Calculated properties

Sb₂Te₃ (diantimony tritelluride), sheet / DFT (PBEsol) / calculated Eg 0.66 eV
ScB₅N₆ (space group P3m1), on the lattice of AlB5N6 / DFT-LDA / calculated Eg 0.00 eV
InBAl₂N₄ (space group P-42m) / DFT-LDA / calculated Eg 2.29 eV
WS₂ (tungsten(IV) sulfide) (space group P6₃/mmc), +1% uniaxial strain along [11-20] / GW (G0W0 from PBE) / calculated Eg 1.34 eV [expt.: unstrained WS2 (2H, P63/mmc): band gap = 1.35 eV (bulk)]
AlPO₄ (aluminium orthophosphate) (space group P2₁) / HSE06@PBE / calculated Eg 7.25 eV [expt.: AlPO4 (phase not stated): optical gap = 8.1 eV]
Sn₄C₉Si₃ (space group P3m1), at 2 GPa / DFT (PBE) / calculated Eg 0.00 eV
InPt₄Pr (space group F-43m) / DFT (PBEsol) / calculated Eg 0.00 eV
TiZrH₂ (space group Pmmm), +2% biaxial strain in the (010) plane / DFT (PBE) / calculated Eg 0.00 eV
rock-salt zinc monoxide, +3% biaxial strain in the (001) plane / HSE06@PBE / calculated Eg 2.20 eV [expt.: unstrained ZnO (wurtzite, P63mc): band gap = 3.35 eV (300 K, direct)]
rutile-type vanadium difluoride / r²SCAN0 / calculated Eg 4.28 eV
ZnCdMgS₃ (space group P3m1) / HSE06@PBE / calculated Eg 2.78 eV
BiZnAgS₄ (space group I-4), at 0.5 GPa / hybrid DFT (HSE06) / calculated Eg 0.85 eV